DFT results

Within r2SCAN meta-GGA, Li6H5F [C2/m] is found to have a m_e* (DOS) of 0.73 m0, a conduction-band effective DOS at 300 K of 1.6e+19 per cm³, a CB1–CB2 separation of 1.28 eV, an effective mass of holes of 0.85 m0, a density of states effective mass of holes of 2.0 m0 and a valence-band effective DOS at 300 K of 7e+19 per cm³.

CdMg₂Rb₃Cl₉ [No. 164] was studied in r²SCAN+rVV10, where its m_e* (DOS) equals 0.39 m0, its conduction-band effective DOS at 300 K equals 6.2e+18 per cm³, its CB1–CB2 separation equals 2.25 eV, its effective mass of holes equals 1.9 m0, its density of states effective mass of holes equals 7.4 m0 and its valence-band effective DOS at 300 K equals 5e+20 per cm³.

Within r²SCAN+U, MnUF₆·3H₂O [No. 15] is found to have a m_e* (DOS) of 24 m0, a conduction-band effective DOS at 300 K of 2.9e+21 per cm³, a gap to the next-higher conduction band in the same spin channel of 0.00 eV, an energy of the opposite-spin conduction band minimum above the CBM of 1.03 eV, an effective mass of holes of 24 m0 and a density of states effective mass of holes of 11 m0.

SrEuCu2Se2F2 [P4mm] was studied in r2SCAN meta-GGA, where its m_e* (DOS) equals 0.18 m0, its conduction-band effective DOS at 300 K equals 1.9e+18 per cm³, its gap to the next-higher conduction band in the same spin channel equals 0.60 eV, its energy of the opposite-spin conduction band minimum above the CBM equals 0.18 eV, its density of states effective mass of holes equals 29 m0 and its valence-band effective DOS at 300 K equals 3.9e+21 per cm³.

Within r²SCAN+U, FeNaO₂ [No. 33] is found to have a m_e* (DOS) of 12 m0, a conduction-band effective DOS at 300 K of 1e+21 per cm³, a gap to the next-higher conduction band in the same spin channel of 0.00 eV, an effective mass of holes of 5.3 m0, a density of states effective mass of holes of 8.6 m0 and a valence-band effective DOS at 300 K of 6.3e+20 per cm³.

Within r2SCAN meta-GGA, TiCe₈S₁₇ [No. 12] is found to have a m_e* (DOS) of 21 m0, a conduction-band effective DOS at 300 K of 2.3e+21 per cm³, a gap to the next-higher conduction band in the same spin channel of 0.09 eV, a density of states effective mass of holes of 18 m0, a valence-band effective DOS at 300 K of 1.9e+21 per cm³ and an energy offset ΔE to the next same-spin valence band of 0.29 eV.

PbAg₂Cs₂Br₆ [No. 12] was studied in r²SCAN+rVV10, where its m_e* (DOS) equals 0.38 m0, its conduction-band effective DOS at 300 K equals 5.9e+18 per cm³, its CB1–CB2 separation equals 1.22 eV, its effective mass of holes equals 1.2 m0, its density of states effective mass of holes equals 1.9 m0 and its valence-band effective DOS at 300 K equals 6.6e+19 per cm³.

Within r2SCAN meta-GGA, WSr₂BaN₄ [No. 31] is found to have a m_e* (DOS) of 0.90 m0, a conduction-band effective DOS at 300 K of 2.1e+19 per cm³, a CB1–CB2 separation of 0.25 eV, an effective mass of holes of 2.4 m0, a density of states effective mass of holes of 3.5 m0 and a valence-band effective DOS at 300 K of 1.6e+20 per cm³.

LaPrO2Br2 [P4mm] was studied in r²SCAN+rVV10, where its m_e* (DOS) equals 0.75 m0, its conduction-band effective DOS at 300 K equals 1.6e+19 per cm³, its CB1–CB2 separation equals 0.62 eV, its effective mass of holes equals 1.4 m0, its density of states effective mass of holes equals 2.5 m0 and its valence-band effective DOS at 300 K equals 9.8e+19 per cm³.

MgEuSi₂O₆ [No. 15] was studied in r2SCAN meta-GGA, where its m_e* (DOS) equals 0.27 m0, its conduction-band effective DOS at 300 K equals 3.5e+18 per cm³, its gap to the next-higher conduction band in the same spin channel equals 1.53 eV, its energy of the opposite-spin conduction band minimum above the CBM equals 0.23 eV and its energy offset ΔE to the next same-spin valence band equals 0.00 eV.

Within r²SCAN+rVV10, PaHgTl₂I₆ [No. 146] is found to have a m_e* (DOS) of 13 m0, a conduction-band effective DOS at 300 K of 1.2e+21 per cm³, a gap to the next-higher conduction band in the same spin channel of 0.00 eV, an energy of the opposite-spin conduction band minimum above the CBM of 0.51 eV, a density of states effective mass of holes of 17 m0 and a valence-band effective DOS at 300 K of 1.8e+21 per cm³.

BaBi₂CoO₁₀P₂ [No. 14] was studied in r²SCAN+U, where its m_e* (DOS) equals 1.9 m0, its conduction-band effective DOS at 300 K equals 6.7e+19 per cm³, its gap to the next-higher conduction band in the same spin channel equals 0.00 eV, its energy of the opposite-spin conduction band minimum above the CBM equals 0.01 eV, its effective mass of holes equals 16 m0 and its density of states effective mass of holes equals 5.7 m0.

Within r2SCAN meta-GGA, K₂NaAg₃C₆N₆ [No. 162] is found to have a m_e* (DOS) of 0.80 m0, a conduction-band effective DOS at 300 K of 1.8e+19 per cm³, a CB1–CB2 separation of 1.14 eV, an effective mass of holes of 3.0 m0, a density of states effective mass of holes of 5.2 m0 and a valence-band effective DOS at 300 K of 3e+20 per cm³.

Within r²SCAN+rVV10, Ca₄PBr₅ [No. 12] is found to have a m_e* (DOS) of 0.89 m0, a conduction-band effective DOS at 300 K of 2.1e+19 per cm³, a CB1–CB2 separation of 0.52 eV, an effective mass of holes of 1.1 m0, a density of states effective mass of holes of 2.4 m0 and a valence-band effective DOS at 300 K of 9.4e+19 per cm³.

Within r²SCAN+rVV10, AgYCaTe₃ [No. 63] is found to have a m_e* (DOS) of 1.0 m0, a conduction-band effective DOS at 300 K of 2.6e+19 per cm³, a CB1–CB2 separation of 0.05 eV, an effective mass of holes of 0.53 m0, a density of states effective mass of holes of 0.73 m0 and a valence-band effective DOS at 300 K of 1.6e+19 per cm³.

Within r²SCAN+U, V₃InO₈ [No. 1] is found to have a m_e* (DOS) of 6.2 m0, a conduction-band effective DOS at 300 K of 3.9e+20 per cm³, a gap to the next-higher conduction band in the same spin channel of 0.08 eV, an energy of the opposite-spin conduction band minimum above the CBM of 0.21 eV, an effective mass of holes of 3.3 m0 and a density of states effective mass of holes of 2.5 m0.